DFT results

Q: What does rev-vdW-DF2 give for the neutral V_Hf defect in cubic hafnium zirconium nitride Hf6Zr2N in Fm-3m (36-atom supercell, referenced to the pure elements) (remark: doubtful: it includes the strain energy of another functional's geometry)?
A: The energy of formation is 2.70 eV.

Task: estimate the SevenNet-l3i5+D3(BJ) (machine-learned potential) result for the neutral V_O defect (4-fold site) in cubic mercury pyroantimonate (Hg2Sb2O7) in Fd-3m (44-atom supercell, referenced to the pure elements).
Answer: energy of formation 2.22 eV

Task: estimate the HSE06+D3(BJ) result for the neutral V_S defect (next to 3 Sb and 3 Sr) in rhombohedral S4 Sb2 Sr3 Te2 in R-3m (33-atom supercell, referenced to the pure elements) (remark: doubtful: it includes the strain energy of another functional's geometry).
Answer: energy of formation 3.12 eV

Task: estimate the DFT-PBEsol result for the neutral V_Cu defect in monoclinic actinium cobalt copper oxide Ac2CoCuO6 in C2/m (40-atom supercell, referenced to the pure elements).
Answer: energy of formation 1.27 eV

Q: What does r2SCAN+D3(BJ)-ATM give for the neutral Se_Sb defect (site 3 of 4) in a sheet of Bi2 Sb4 Se1 Te8 (30-atom supercell, referenced to the pure elements) (remark: doubtful: it includes the strain energy of another functional's geometry)?
A: The energy of formation is 1.26 eV.

Q: What does AM05 give for the neutral Co_Cu defect (next to 10 Co and 2 Cu) in orthorhombic intermetallic Co5NiCu2 in Pmm2 (32-atom supercell, referenced to the pure elements) (remark: doubtful: it includes the strain energy of another functional's geometry)?
A: The energy of formation is -0.40 eV.

Task: estimate the DFT-PBEsol result for the neutral V_Rh defect (site 3 of 3) in orthorhombic scandium rhodium germanide Sc6Rh5Ge in Immm (24-atom supercell, referenced to the pure elements).
Answer: energy of formation 2.01 eV

Q: What does PET-MAD-S 1.6 (machine-learned potential) give for the neutral In_Al defect in orthorhombic indium gallium aluminum arsenide In2Ga3AlAs6 in Pmm2 (48-atom supercell, referenced to the pure elements)?
A: The energy of formation is 0.55 eV.

Task: estimate the DFT (LDA) result for the neutral V_K defect (site 3 of 3) in monoclinic intermetallic K3NaZn2Sn2 in Pm (32-atom supercell, referenced to the pure elements) (remark: doubtful: it includes the strain energy of another functional's geometry).
Answer: energy of formation 1.24 eV

Q: What does DFT-PBEsol give for the neutral V_Ni defect (site 1 of 5) in tetragonal intermetallic MnFeNi14 in P4/mmm (32-atom supercell, referenced to the pure elements)?
A: The energy of formation is 1.58 eV.

Q: What does r2SCAN+SOC give for the neutral V_W defect (3-fold site) in rhombohedral tantalum niobium tungsten carbide TaNbW2C3 in R3m (28-atom supercell, referenced to the pure elements) (remark: doubtful: it includes the strain energy of another functional's geometry)?
A: The energy of formation is 1.86 eV.

Task: estimate the r2SCAN+D3(BJ)-ATM result for a neutral Rh vacancy (site 2 of 3) in V3Rh5 in Amm2 (32-atom cell, Rh-rich) (remark: doubtful: the cells may be in different spin or electronic states, so their differences needn't come from the stated change).
Answer: energy of formation 2.26 eV

Q: What does DFT-r2SCAN give for a neutral Nb interstitial in Y2Nb2C3 in P-1 (35-atom cell, from the pure elements)?
A: The energy of formation is 4.87 eV.

Q: What does DFT (LDA) give for a neutral Si-on-Au antisite (5-fold site) in YAu2Al4Si in P4/nmm (32-atom cell, from the pure elements) (remark: doubtful: it includes the strain energy of another functional's geometry)?
A: The energy of formation is 2.21 eV.

Q: What does DFT-PBEsol give for the neutral V_O defect (next to 2 Fe) in orthorhombic lead iron niobium oxide Pb2FeNbO6 in Amm2 (30-atom supercell, referenced to the pure elements) (remark: not the ground state)?
A: The energy of formation is 3.25 eV.

Task: estimate the rVV10 result for a neutral Ni interstitial in Pd3NiSe4 in P42/m (32-atom cell, from the pure elements) (remark: doubtful: it includes the strain energy of another functional's geometry).
Answer: energy of formation 1.38 eV

Q: What does DFT-PBEsol give for the neutral Al_Y defect in hexagonal intermetallic YScPt4Al2 in P-6m2 (32-atom supercell, referenced to the pure elements)?
A: The energy of formation is 1.58 eV.

Q: What does PET-OMat-S (machine-learned potential) give for the neutral V_Rh defect in tetragonal intermetallic RuRhCo in I4mm (27-atom supercell, referenced to the pure elements)?
A: The energy of formation is 2.21 eV.

Task: estimate the DFT-PBEsol result for the neutral Ga_W defect in tetragonal intermetallic WCo2Ga in P4/mmm (32-atom supercell, referenced to the pure elements).
Answer: energy of formation 0.19 eV

Q: What does DFT-PBEsol give for the neutral Ge_i defect in rhombohedral Ge3 P1 S4 Y8 in R-3m (32-atom supercell, referenced to the pure elements)?
A: The energy of formation is 1.92 eV.

Task: estimate the PET-OMat-S (machine-learned potential) result for the neutral V_W defect in orthorhombic intermetallic WPt3 in Pmmn (32-atom cell, W-rich growth conditions).
Answer: energy of formation 1.69 eV

Task: estimate the DFT-HSE06 result for the neutral V_P defect in tetragonal Ba1 Cu1 P1 S4 in I-4 (28-atom supercell, referenced to the pure elements) (remark: doubtful: it includes the strain energy of another functional's geometry).
Answer: energy of formation 2.05 eV

Task: estimate the DFT-r2SCAN result for the neutral Pd_In defect (next to 7 Pd and 1 Pt) in rhombohedral intermetallic PtPd3In4 in R-3m (32-atom supercell, referenced to the pure elements) (remark: doubtful).
Answer: energy of formation 0.24 eV

Q: What does SevenNet-0 (machine-learned potential) give for the neutral V_Cr defect in tetragonal intermetallic CrGa3 in P4_2/mnm (32-atom cell, Ga-rich growth conditions)?
A: The energy of formation is 0.44 eV.

Task: estimate the DFT-r2SCAN result for a neutral O vacancy in BaOsTeO6 in P312 (27-atom cell, from the pure elements).
Answer: energy of formation 3.38 eV

Q: What does r2SCAN-L give for the neutral V_Si defect (next to 5 Si, 2 Ta and 3 W) in monoclinic tantalum tungsten silicide TaWSi4 in C2/m (36-atom supercell, referenced to the pure elements) (remark: doubtful: it includes the strain energy of another functional's geometry)?
A: The energy of formation is 2.40 eV.

Q: What does DFT-PBEsol give for a neutral Si interstitial in Ge3Si2 in Imm2 (30-atom cell, Ge-rich) (remark: doubtful)?
A: The energy of formation is 3.32 eV.

Q: What does DFT-r2SCAN give for a neutral Ta vacancy (site 2 of 3) in Ta4NbVN6 in P-6 (36-atom cell, from the pure elements)?
A: The energy of formation is 5.13 eV.

Task: estimate the DFT-r2SCAN result for a neutral Sb vacancy (next to 4 Ga) in Ga4AlAs2Sb3 in Cm (30-atom cell, from the pure elements).
Answer: energy of formation 3.26 eV

Q: What does DFT-HSE06 give for the neutral V_Ag defect (site 2 of 5) in tetragonal ordered Ag3In0.25Al0.75 in P4/mmm (32-atom supercell, referenced to the pure elements) (remark: doubtful: it includes the strain energy of another functional's geometry)?
A: The energy of formation is 0.82 eV.

Q: What does DFT-r2SCAN give for the neutral In_Ga defect in rhombohedral ordered In0.5Ga0.5N in R3m (28-atom supercell, referenced to the pure elements)?
A: The energy of formation is 0.83 eV.

Task: estimate the PET-OMAD-S (machine-learned potential) result for the neutral Al_P defect in orthorhombic Al1 Ga4 N4 P1 in Imm2 (50-atom supercell, referenced to the pure elements).
Answer: energy of formation 0.77 eV